Sr6CTeCl6 (P4/mmm)
functional: r2SCAN+rVV10
formation energy: -2.02 eV per atom

intermetallic GdScSn (I4/mmm)
functional: PBEsol
formation energy: -0.70 eV per atom

As4Se2S3 (C2/c)
functional: PBEsol+D3
remark: doubtful: it includes the strain energy of another functional's geometry
formation energy: -0.04 eV per atom

zirconium aluminum sulfide Zr3AlS (Cmcm)
functional: PBEsol
formation energy: -0.95 eV per atom